Simulation summary

1. La3In3Si [Imm2]: r2SCAN average volume per atom 29.9 Å³ per atom
2. TiGaF6 [R-3, no. 148]: SevenNet-0 (machine-learned potential) average volume per atom 14.3 Å³ per atom